DFT results

compound; space group; functional; remark; bulk modulus B0 [GPa]; experimental value
A7 P; R-3m; r2SCAN+D3(BJ); doubtful: differences from other cells or methods may come from unequal k-meshes, smearings or other settings; 68; bulk modulus 46 GPa (rhombohedral, powder, high-pressure phase, extrapolated to zero pressure, diamond anvil XRD)